| Formula | System | Theory | Remark | Result |
|---|---|---|---|---|
| gaseous TaMe2 | name: dimethyltantalum | CCSD(T)//ωB97X-D3(BJ) | not checked against measurements; spin-contaminated | vertical ionization energy 6.79 eV; adiabatic ionization energy 6.67 eV; vertical electron affinity 0.51 eV |
| gaseous MoBr2 | name: molybdenum dibromide | ωB97M-V//ωB97X-D3(BJ) | not checked against measurements | vertical ionization energy 8.71 eV; adiabatic ionization energy 8.54 eV; vertical electron affinity 1.93 eV; adiabatic electron affinity 2.59 eV; anion vertical detachment energy 2.85 eV |